- BaPb2I6 (R-3m): HSE06+D3 theoretical Eg (direct) 2.94 eV, mass per unit volume 5.65 g cm⁻³, signed distance to the hull of all other phases (positive above) 60 meV/atom
- Be3TiN3 (P63/mmc): r2SCAN+rVV10 atomic volume 7.5 Å³/atom
- Tl₂CsCl₆ (#216): r2SCAN ΔEf -1.12 eV/atom
- cubic barium plumbate: PBE mass per unit volume 7.92 g cm⁻³, signed distance to the hull of all other phases (positive above) 36 meV/atom, energy of cohesion 4.48 eV/atom, N(EF) 0.21 per eV per atom [experiment: density = 8.3 g/cm³ (perovskite)]
- PaRbSe₃ (#221): r2SCAN+rVV10 mass per unit volume 5.61 g cm⁻³, signed distance to the hull of all other phases (positive above) -17 meV/atom, energy of cohesion 4.74 eV/atom
- PdGeSe (Pca21): r2SCAN ΔEf -0.44 eV/atom
- Ru₃Ta₇Y₂B₈ (#47): PBE mass per unit volume 11.92 g cm⁻³, signed distance to the hull of all other phases (positive above) 36 meV/atom, energy of cohesion 7.44 eV/atom, N(EF) 0.29 per eV per atom
- SrB2C6 (P6/mmm), temperature: 300, doping: 20: scattering in proportion to the density of states in r2SCAN with spin-orbit coupling thermoelectric power for 10²⁰ electrons/cm³ at room temperature assuming a relaxation time inversely proportional to the density of states 6 μV K⁻¹, p-type Seebeck coefficient S (10²⁰ cm⁻³, 300 K, DOS-proportional scattering) 5 μV K⁻¹
- USbAs (#129): r2SCAN+rVV10 mass per unit volume 9.83 g cm⁻³, signed distance to the hull of all other phases (positive above) 35 meV/atom, energy of cohesion 4.68 eV/atom, N(EF) 0.61 per eV per atom [experiment: density = 9.9 g/cm³ (Cu2Sb type, X-ray density, X-ray diffraction)]
- Cr₂RbBrCl₄ (#123): PBE mass per unit volume 2.32 g cm⁻³, energy of cohesion 3.21 eV/atom
- RuNaB₂O₆ (#4): r2SCAN signed distance to the hull of all other phases (positive above) 43 meV/atom
- RhRb₄O₄ (#87): r2SCAN ΔEf -1.27 eV/atom